LDA run on monoclinic Cu₂CdGeSSe₃ (space group Cm), pressurized to 1 GPa (remark: doubtful: the gap is so narrow that the bands may be crossed or inverted) finished: calculated minimum vertical band gap = 0.036 eV
PBEsol run on orthorhombic La₂PtGe (space group Amm2) finished: Poisson's ratio (Hill) = 0.351, longitudinal sound velocity vl (polycrystalline) = 3.515 km s⁻¹, transverse sound velocity vt of the polycrystalline aggregate = 1.685 km s⁻¹, elastic Debye temperature θD = 192.1 K